Computed values

## Ca2CoO3 (space group C2/m, #12)
HSE06 results
remark: not the ground state
magnetic moment per atom: 0.00 μB per atom

## Sr2UCu2S5 (space group C2/m, #12), +3% uniaxial strain along [001]
GGA-PBEsol results
magnetic moment per atom: 0.20 μB per atom

## CoPtFe6 (space group P-6m2)
TM results
remark: not the ground state
magnetic moment per atom: 2.31 μB per atom

## Co6Ag (space group C2/m, #12), on the lattice of Co6Cu
r²SCAN results
magnetic moment per atom: 1.54 μB per atom